Calculated properties

a free-standing (110) film of 6 cation layers cut from rutile (P42/mnm) GeO2, 2×1 cell, bare, doped with 2 Al for Ge and 1 O vacancy per 36 Å² cell, dopants in the middle layers / LDA on r²SCAN+rVV10 geometries (remark: not checked against measurements) / solution energy (taking up corundum and giving off rutile GeO2): 0.787 eV per Al / unsigned change in vacuum-level step relative to the undoped film: 0.05 eV
WSe$_2$ in the monolayer limit, one impact of a neutral 25 eV Xe atom, normal incidence, on a line 0.51 Å from Se at the top and 1.48 Å from W 1.7 Å below the top, slab at 0 K, depth measured down from the highest host atom, negative above it / r²SCAN molecular dynamics (remark: one trajectory, not a mean) / projectile nearest-neighbour distance after 75.3 fs: 2.62 angstrom / projectile nearest-neighbour distance after 119.7 fs: 2.93 angstrom / projectile nearest-neighbour distance after 161.7 fs: 3.29 angstrom / projectile nearest-neighbour distance after 203.7 fs: 3.87 angstrom / projectile nearest-neighbour distance after 239.7 fs: 4.55 angstrom
non-crystalline In–Ga–Zn oxide with [In]:[Ga]:[Zn] = 1:2:1, O atom (bonded to 2 In and 1 Ga; to 1 In, 1 Ga and 1 Zn without the defect; 2.75 Å from the defect) at an O vacancy (charge +2; the missing O was bonded to 1 In and 2 Zn; nearest metals Zn at 2.0 Å, In at 2.0 Å, Zn at 2.1 Å, Ga at 3.5 Å and In at 3.7 Å) / r2SCAN (remark: such values missed their lab check; a learned potential made the glass; includes a lasting rearrangement of the glass) / ¹⁷O NMR quadrupolar coupling parameter C_Q: 4.57 MHz / electric field gradient asymmetry parameter: 0.39
ZrSi2 [Cmcm], Os on Si's site, the lowest of the inequivalent sites, rich limits set by the pure elements or spontaneous vacancies, ignoring other compounds / PBEsol on r²SCAN geometries (remark: not checked against measurements) / dissolution energy of Os from bulk Os (Zr-rich): 0.38 eV / dissolution energy of Os from bulk Os (Si-rich): 1.52 eV
threefold-coordinated In atom (two As neighbors, one O neighbor, one dangling bond) near the HfO$_2$/In-terminated InAs(001) interface, 0.3 Å into the InAs from interface 1, the upper cation-terminated (001) face of InAs against HfO2, total charge 0, reaction: among the atoms of In• + HF, a step that breaks As-In and F-H and forms As-H / r2SCAN (remark: one path at one site in one model; not checked against measurements) / E$_{FS}$ − E$_{IS}$: -0.40 eV
inward diffusion of F at the Si-terminated PtSi(011) surface, axes b < a < c, the most weakly bound atom of an adsorbed layer of 10.1 F atoms/nm² (8 per cell), with the others left on the surface, from its most stable site on the surface to that up to 2.37 Å deep / BEEF-vdW on rescaled rev-vdW-DF2 geometries (remark: not checked against measurements; the layer reconstructs the surface, and other reconstructions may be lower; metastable, as a structure with a displaced host atom lies lower; the saddle leads to a state with a displaced host atom; the saddle leads to a state with another adatom moved) / overall barrier height excluding zero-point energy: 3.04 eV
decomposition of CH$_3$CH(CH$_3$)OH* to CH$_3$CH(CH$_2$)OH* + H* over Rh(111) in the presence of coadsorbed cyclopentadienyl (Cp) at 1.9 nm⁻², lateral cell area: 1.57 nm² / optB88-vdW//rev-vdW-DF2 (remark: the same calculation in rev-vdW-DF2 missed its lab check on clean surfaces' barriers; any barrier to entering the layer is left out) / apparent activation energy relative to the gas-phase reactant: 0.01 eV
gaseous Nb(tBu)Cl4, name: (tert-butyl)tetrachloroniobium / G0W0@ωB97X-D3(BJ)//ωB97X-D3(BJ) (remark: not checked against measurements) / binding energy of occupied level 1, counted from the highest, with levels of like energy grouped: 10.0 eV / binding energy of occupied level 2, counted from the highest, with levels of like energy grouped: 10.7 eV / binding energy of occupied level 3, counted from the highest, with levels of like energy grouped: 11.3 eV / binding energy of occupied level 4, counted from the highest, with levels of like energy grouped: 12.0 eV / binding energy of occupied level 5, counted from the highest, with levels of like energy grouped: 12.5 eV / binding energy of occupied level 6, counted from the highest, with levels of like energy grouped: 12.8 eV